Calculated properties

At the r2SCAN+rVV10 level, C8H18Cl2N2PtS2 in P-1 shows a mean Bader charge (N) of -1.22 e, a mean Bader charge (H) of 0.10 e, a mean Bader charge (Pt) of 0.72 e, a mean Bader charge (C) of 0.10 e, a mean Bader charge (S) of 0.14 e and a mean Bader charge (Cl) of -0.57 e.
At the DFT (r2SCAN) level, orthorhombic PtSc2Zn3 in Fmmm shows a mean Bader charge (Sc) of 1.58 e, a mean Bader charge (Pt) of -1.77 e and a mean Bader charge (Zn) of -0.46 e.
According to DFT (r2SCAN), LaSc2Ir9 in R-3m has a mean Bader charge (La) of 1.61 e, a mean Bader charge (Sc) of 1.72 e and a mean Bader charge (Ir) of -0.56 e.
According to r2SCAN+U, RbK2GdCr2O8 in C2 has a mean Bader charge (Rb) of 0.88 e, a mean Bader charge (K) of 0.86 e, a mean Bader charge (Gd) of 2.19 e, a mean Bader charge (Cr) of 2.09 e and a mean Bader charge (O) of -1.12 e.
According to r2SCAN+rVV10, monoclinic CuF2O in C2/m has a mean Bader charge (Cu) of 1.39 e, a mean Bader charge (O) of 0.00 e and a mean Bader charge (F) of -0.70 e.
At the DFT (r2SCAN) level, potarite (HgPd) shows a mean Bader charge (Pd) of -0.10 e and a mean Bader charge (Hg) of 0.10 e.
At the DFT (r2SCAN) level, tetragonal dicopper selenide in P4212 shows a mean Bader charge (Cu) of 0.26 e and a mean Bader charge (Se) of -0.51 e.
At the DFT (r2SCAN) level, tetragonal GdKNaNbO5 in P4/nmm shows a mean Bader charge (K) of 0.85 e, a mean Bader charge (Na) of 0.87 e, a mean Bader charge (Gd) of 2.20 e, a mean Bader charge (Nb) of 2.71 e and a mean Bader charge (O) of -1.33 e.
According to DFT (r2SCAN), YFe2Ga2B in P4/mmm has a mean Bader charge (Y) of 1.68 e, a mean Bader charge (Fe) of 0.04 e, a mean Bader charge (Ga) of -0.46 e and a mean Bader charge (B) of -0.85 e.
At the r2SCAN+U level, tetragonal Fe8O23Sr8 shows a mean Bader charge (Sr) of 1.63 e, a mean Bader charge (Fe) of 1.93 e and a mean Bader charge (O) of -1.24 e.
According to DFT (r2SCAN), orthorhombic Ca4InSn3 in Pmm2 has a mean Bader charge (Ca) of 1.37 e, a mean Bader charge (In) of -1.22 e and a mean Bader charge (Sn) of -1.42 e.
At the DFT (r2SCAN) level, tetragonal H5K2RbZn in I4/mcm shows a mean Bader charge (Rb) of 0.80 e, a mean Bader charge (K) of 0.80 e, a mean Bader charge (Zn) of 0.59 e and a mean Bader charge (H) of -0.60 e.